sapphire (Al2O3), Ga_Al–N_O pair, charge -1, atom: Al with 1 N at 1.82 Å and 5 O at 1.87 to 2.02 Å, 1.8 Å from the defect
functional: r2SCAN ΔSCF
remark: such values missed their lab check, which had only other elements
Al 2p binding energy shift with respect to the pristine bulk: -1.12 eV
initial-state Al 2p binding-energy shift with respect to the pristine crystal: -1.01 eV
screening contribution to the Al 2p binding-energy shift with respect to the pristine crystal: -0.11 eV

w-AlN, B_Al–V_N pair, charge +3, atom: Al with 4 N at 1.82 to 2.21 Å and 2 Al at 2.64 Å, 2.6 Å from the defect
functional: r2SCAN ΔSCF
remark: such values missed their lab check, which had only other elements
Al 2p binding energy shift with respect to the pristine bulk: 1.67 eV
initial-state Al 2p binding-energy shift with respect to the pristine crystal: 1.65 eV
screening contribution to the Al 2p binding-energy shift with respect to the pristine crystal: 0.02 eV